crystal & case & method & remark & result \\
\hline
non-crystalline Al$_{3}$O$_{3}$N & one H2 molecule & PBE0-D3(BJ) on r2SCAN+rVV10 geometries & not checked against measurements; a learned potential made the glass; for the intact gas, which may also react with the glass & barrier to permeation (highest point of the easiest path through the glass, relative to the free gas, median over 5 cells) 2.04 eV; barrier to diffusion (highest point of the easiest path through the glass, relative to the lowest site, median over 5 cells) 1.83 eV \\
hydrogenated amorphous silicon carbide (SiC:H) with 42% H (modelled as Si40C44H60) & one HF molecule & rev-vdW-DF2 on r2SCAN+rVV10 geometries & not checked against measurements; the glass is a bond-switching model & barrier to permeation (highest point of the easiest path through the glass, relative to the free gas, median over 5 cells) 0.80 eV; barrier to diffusion (highest point of the easiest path through the glass, relative to the lowest site, median over 5 cells) 1.14 eV \\
amorphous SiO$_{2}$ (OH/Si = 1/6, modeled as Si$_{36}$O$_{75}$H$_{6}$) & one H2O molecule & PBE0-D3(BJ) on r2SCAN+rVV10 geometries & not checked against measurements; the glass is a bond-switching model; in some cells a lower path may be missing & barrier to permeation (highest point of the easiest path through the glass, relative to the free gas, median over 5 cells) 0.21 eV; barrier to diffusion (highest point of the easiest path through the glass, relative to the lowest site, median over 5 cells) 0.89 eV \\
methylated silica glass (SiCOH) with three Si atoms per methyl group (simulation cell Si$_{30}$C$_{10}$O$_{55}$H$_{30}$) & one CO2 molecule, at the bottleneck of one simulation cell, centered 1.24 Å from the nearest atom of the unperturbed glass, shortest guest–host contact C···H 2.37 Å & rev-vdW-DF2 on r2SCAN+rVV10 geometries & not checked against measurements; the glass is a bond-switching model; one of the path's saddles is unconfirmed, so the barrier may be too low & barrier to permeation (highest point of the easiest path through the glass, relative to the free gas) 0.25 eV; barrier to diffusion (highest point of the easiest path through the glass, relative to the lowest site) 0.61 eV \\
organosilicate glass (SiCOH) with two methyl groups to three Si (modelled as Si27C18O45H54) & one Ne atom, at one cell's bottleneck, centred 1.88 Å from the nearest atom of the undisturbed glass, closest contact Ne to H 2.09 Å & r2SCAN+rVV10 & not checked against measurements; the glass is a bond-switching model & barrier to permeation (highest point of the easiest path through the glass, relative to the free gas) 0.20 eV; barrier to diffusion (highest point of the easiest path through the glass, relative to the lowest site) 0.34 eV; zero-point correction to the barrier to permeation 0.02 eV \\
amorphous SiO$_{2}$ structure of typical density obtained via bond-switching moves & one NH3 molecule, at the bottleneck of one simulation cell, within a ring of 7 Si and 7 O, centered 2.33 Å from the nearest atom of the unperturbed glass, shortest contact H···O 1.99 Å & r2SCAN on r2SCAN+rVV10 geometries & not checked against measurements; the glass is a bond-switching model & barrier to permeation (highest point of the easiest path through the glass, relative to the free gas) 0.71 eV; barrier to diffusion (highest point of the easiest path through the glass, relative to the lowest site) 1.34 eV \\
organosilicate glass (SiCOH) with CH2 as a quarter of its bridges (modelled as Si32C16O48H32) & one N2 molecule & r2SCAN+rVV10 & not checked against measurements; the glass is a bond-switching model; in some cells the top is approximate, as no saddle converged & barrier to permeation (highest point of the easiest path through the glass, relative to the free gas, median over 5 cells) 0.53 eV; barrier to permeation with zero-point energy (highest point of the easiest path through the glass, relative to the free gas, median over 5 cells) 0.57 eV; barrier to diffusion (highest point of the easiest path through the glass, relative to the lowest site, median over 5 cells) 0.79 eV; barrier to diffusion with zero-point energy (highest point of the easiest path through the glass, relative to the lowest site, median over 5 cells) 0.81 eV \\
phosphosilicate glass with one P to eight Si (modelled as Si32P4O74) & one Ar atom, at one cell's bottleneck, in a ring of 9 Si, 1 P and 10 O atoms, centred 2.23 Å from the nearest atom of the undisturbed glass, closest contact Ar to O 2.70 Å & rev-vdW-DF2 on r2SCAN+rVV10 geometries & not checked against measurements; the glass is a bond-switching model & barrier to permeation (highest point of the easiest path through the glass, relative to the free gas) 1.20 eV; barrier to diffusion (highest point of the easiest path through the glass, relative to the lowest site) 1.20 eV \\
amorphous Si4O5N2 & one Ar atom, at one cell's bottleneck, in a ring of 6 Si, 3 N and 3 O atoms, centred 2.01 Å from the nearest atom of the undisturbed glass, closest contact Ar to O 2.62 Å & r2SCAN on r2SCAN+rVV10 geometries & not checked against measurements; a learned potential made the glass & barrier to permeation (highest point of the easiest path through the glass, relative to the free gas) 1.98 eV; barrier to diffusion (highest point of the easiest path through the glass, relative to the lowest site) 2.03 eV \\
FSG (SiOF) with 7 at.% F (modeled as Si$_{36}$F$_{8}$O$_{68}$) & one HF molecule, at the bottleneck of one simulation cell, within a ring of 13 Si and 13 O, centered 2.34 Å from the nearest atom of the unperturbed glass, shortest contact H···O 1.80 Å & rev-vdW-DF2 on r2SCAN+rVV10 geometries & not checked against measurements; the glass is a bond-switching model & barrier to permeation (highest point of the easiest path through the glass, relative to the free gas) -0.10 eV; barrier to diffusion (highest point of the easiest path through the glass, relative to the lowest site) 0.22 eV \\
amorphous Al2SiO5 & one H2O molecule & PBE0-D3(BJ) on r2SCAN+rVV10 geometries & not checked against measurements; a learned potential made the glass; for the intact gas, which may also react with the glass; in some cells a lower path may be missing, or one of the path's saddles is unconfirmed, so the barrier may be too low & barrier to permeation (highest point of the easiest path through the glass, relative to the free gas, median over 5 cells) 0.89 eV; barrier to diffusion (highest point of the easiest path through the glass, relative to the lowest site, median over 5 cells) 2.03 eV \\
amorphous SiOCN with 11% H (modelled as Si40O40N18C10H14) & one Ar atom & r2SCAN+rVV10 & not checked against measurements; the glass is a bond-switching model & barrier to permeation (highest point of the easiest path through the glass, relative to the free gas, median over 5 cells) 1.04 eV; barrier to permeation with zero-point energy (highest point of the easiest path through the glass, relative to the free gas, median over 5 cells) 1.07 eV; barrier to diffusion (highest point of the easiest path through the glass, relative to the lowest site, median over 5 cells) 1.33 eV; barrier to diffusion with zero-point energy (highest point of the easiest path through the glass, relative to the lowest site, median over 5 cells) 1.34 eV \\
amorphous Si$_{28}$B$_{24}$N$_{54}$C$_{8}$H$_{10}$ cell representing SiBCN with 8 at.% H & one CH4 molecule, passing through a ring of 7 Si, 2 B and 9 N at one cell's bottleneck, centered 1.58 Å from the nearest atom of the glass before gas insertion, closest approach H to H 1.57 Å & r2SCAN+rVV10 & not checked against measurements; the glass is a bond-switching model; for the intact gas, which may also react with the glass & barrier to permeation (highest point of the easiest path through the glass, relative to the free gas) 0.75 eV; barrier to diffusion (highest point of the easiest path through the glass, relative to the lowest site) 1.16 eV; zero-point correction to the barrier to permeation 0.11 eV \\
non-crystalline HfSiO$_{4}$ & one He atom, single-cell bottleneck in a ring containing 2 hafnium, 4 silicon and 6 oxygen atoms, center-to-nearest-atom distance 1.93 Å in the pristine glass, closest approach 2.18 Å between He and O & r2SCAN on r2SCAN+rVV10 geometries & not checked against measurements; a learned potential made the glass & barrier to permeation (highest point of the easiest path through the glass, relative to the free gas) 0.55 eV; barrier to diffusion (highest point of the easiest path through the glass, relative to the lowest site) 0.53 eV \\
hydrogenated amorphous silicon nitride (SiN:H) with 20% H (modelled as Si44N62H26) & one Ne atom, at one cell's bottleneck, in a ring of 6 Si and 6 N atoms, centred 1.18 Å from the nearest atom of the undisturbed glass, closest contact Ne to H 1.85 Å & PBE0-D3(BJ) on r2SCAN+rVV10 geometries & not checked against measurements; the glass is a bond-switching model & barrier to permeation (highest point of the easiest path through the glass, relative to the free gas) 1.94 eV; barrier to diffusion (highest point of the easiest path through the glass, relative to the lowest site) 2.04 eV \\
amorphous SiOₓ with x = 1.75 (modelled as Si40O70) & one H2 molecule, at one cell's bottleneck, in a ring of 10 Si and 9 O atoms, centred 2.15 Å from the nearest atom of the undisturbed glass, closest contact H to O 2.30 Å & PBE0-D3(BJ) on r2SCAN+rVV10 geometries & not checked against measurements; the glass is a bond-switching model & barrier to permeation (highest point of the easiest path through the glass, relative to the free gas) 0.35 eV; barrier to diffusion (highest point of the easiest path through the glass, relative to the lowest site) 0.50 eV \\